Within HSE06 ΔSCF on r2SCAN geometries, O-site S in quartz-type GeO₂ (charge 0, atom: O with 2 Ge at 1.75 Å, 3.0 Å from the defect) (remark: such values missed their lab check) is found to have a core-level O 1s binding-energy shift (relative to the perfect crystal) of -0.24 eV.